Computed values

[HSE] vanadium boride (VB4) (Immm, no. 71): compression modulus = 276 GPa
[rVV10] HfZr3STe7 (P3m1, no. 156): compression modulus = 30 GPa
[r²SCAN] alpha-quartz SiO2: compression modulus = 38 GPa [experimental value: bulk modulus = 38 GPa (α-quartz)]
[GGA-PBEsol] In2GaNSb2 (P3m1): compression modulus = 56 GPa